DFT-HSE06 gives Mn on Ga's site next to interstitial Be in wurtzite GaN (P63mc) (charge +1, spin 5/2, about Cs symmetry, nucleus: Ga with 4 N at 1.90 to 1.96 Å, 3.0 Å from the atom with the most spin, mean of 2 alike) a CQ(⁶⁹Ga) of 9.34 MHz, a quadrupole asymmetry parameter of 0.55, a net spin within the atom's Voronoi cell of 0.013 electrons, a Ns↑ − Ns↓ in the atom's PAW sphere of 0.002 electrons, a local p-channel spin population (PAW-sphere projection) of 0.003 electrons and a Nd↑ − Nd↓ in the atom's PAW sphere of 0.004 electrons.
ωB97X-D3(BJ) predicts that the gas-phase ligand transfer Pt(acac)2 + BCl₃ -> Pt(acac)Cl + BCl₂OC(CH₃)(CHC(CH₃)(O)) (acac: acetylacetonate) has a R_Pt–O (reacting bond in reactant 1) of 1.99 Å, a Mayer bond order (MBO) of the reactive Pt–O bond in the first reactant of 1.21, a Hirshfeld partial charge on the Pt atom of the first reactant of 0.34 e, an internuclear distance of the reacting B–Cl bond in the second reactant of 1.74 Å, a Mayer bond order in reactant 2 of the B–Cl bond involved in the reaction of 1.33 and a Hirshfeld charge on B in the second reactant of 0.16 e.
ωB97M(2) with measured sublimation enthalpies predicts that the reaction Ni(acac)2(g) + 8 O2(g) → Ni(s) + 10 CO2(g) + 7 H2(g) (acac: acetylacetonate) (remark: the same calculation in ωB97M-V missed its lab check) has an enthalpy change of the reaction at 298 K of -32.04 eV.
PBEsol at r2SCAN's lattice predicts that a Hᵢ center in cubic BAs (F4̄3m) (0 charge state, C_3v configuration) has a length of the H–B bond at the defect center in a supercell of 64 lattice sites with single-k-point sampling of 1.222 Å.